Calculated properties

When HfGa (Pbcm) is calculated with r2SCAN, the intraband plasma frequency is 2.33 eV, the rms band velocity at the Fermi level is 3.06 ×10⁵ m/s, the ρ0λ product is 29.9 ×10⁻¹⁶ Ω m², the ωp,min is 1.19 eV, the maximum plasma frequency is 3.06 eV and the ρ0λ along the best axis is 17.9 ×10⁻¹⁶ Ω m².
We ran r²SCAN + SOC on Tl5Se2I (I4/mcm, #140) and found that its valence-band spin splitting is 0.00 meV, its valence-band linear Rashba/Dresselhaus spin-splitting coefficient is 0.00 eV Å, its spin-splitting energy ΔE (CB) is 0.00 meV and its conduction-band spin-splitting coefficient α is 0.00 eV Å.
When V2LaSi2C (P4/mmm, #123) is calculated with r2SCAN, the 11 component of the elastic stiffness tensor in Voigt notation is 307 GPa, the 12 component of the elastic stiffness tensor in Voigt notation is 76.1 GPa, the 13 component of the elastic stiffness tensor in Voigt notation is 67.5 GPa, the 33 component of the elastic stiffness tensor in Voigt notation is 259 GPa, the 44 component of the elastic stiffness tensor in Voigt notation is 107 GPa and the 66 component of the elastic stiffness tensor in Voigt notation is 110 GPa.
We ran r²SCAN shifted to the HSE06 gap on Pa2AgLiO6 (R3, #146) and found that its long-wavelength limit of the optical refractive index n∞ is 2.08, its ion-clamped dielectric constant is 4.32, its n(589 nm) is 2.13, its static electronic birefringence is 0.007, its double refraction for 589 nm light is 0.008 and its Abbe's number is 30.
We ran r2SCAN on In3Mg6Sr2 (P-62m, #189) and found that its product of resistivity and electron mean free path along the least favourable axis is 34.0 ×10⁻¹⁶ Ω m².
We ran r2SCAN on Ga6Y2La (P6/mmm, #191) and found that its rigidity modulus is 61.1 GPa, its elastic modulus is 146 GPa, its Poisson's coefficient ν is 0.19, its theoretical density is 6.20 g/cc, its bulk modulus (K) is 76.8 GPa and its universal elastic anisotropy (AU) is 0.14.
When ZnAg3Sr (P6_3/mmc, #194) is calculated with r2SCAN, the occupation n_4d per Ag atom is 9.9, the centroid of the occupied Ag 4d PDOS (EF = 0) is -4.96 eV, the occupation n_3d per Zn atom is 10 and the centroid of the occupied Zn 3d PDOS (EF = 0) is -7.55 eV.
When Al3RhRu2 (P4/mmm, #123) is calculated with r2SCAN, the avg. Bader vol. (Ru) is 21.7 Å^3, the avg. Bader vol. (Rh) is 21.2 Å^3 and the avg. Bader vol. (Al) is 4.9 Å^3.
We ran r²SCAN+rVV10 on the 119Sn nuclear gamma resonance (NGR) spectrum of SnRb2Te2S (P-1, #2) and found that its isomer shift (IS) at the Sn site relative to CaSnO3 or SnO2 is 1.58 mm/s, its quadrupole splitting ΔEQ of Sn is 1.06 mm/s, its main component Vzz of the EFG tensor at Sn is -11.2 ×10²¹ V/m² and its asymmetry parameter η of the Sn EFG tensor is 0.97.
When Ag2SrBaAs2 (P-3m1, #164) is calculated with r²SCAN+rVV10, the dE_g/dP is 66.8 meV/GPa, the calculated bandgap volume deformation potential αV is -3.54 eV, the calculated dE_g^dir/d ln V is -3.54 eV and the bulk modulus (K) is 53.0 GPa.
We ran r²SCAN+rVV10 shifted to the HSE06 gap on MgCl2·12H2O (P2_1/c, #14) and found that its photon energy hν at the 1 per micron onset of direct absorption is 7.05 eV, its calculated onset–gap separation (E_onset − E_gap) is 0.11 eV, its photon energy hν at the 10 per micron onset of direct absorption is 7.84 eV, its 589 nm absorption coefficient due to k-conserving transitions is 0.00 per μm and its theoretical maximum power conversion efficiency of a 0.5 μm thick solar cell from direct absorption is 0.0 %.
We ran r2SCAN on CuPt2Fe (I4/mmm, #139) and found that its interband contribution to ε2 at 3 eV is 17 and its interband contribution to ε2 at 5 eV is 5.9.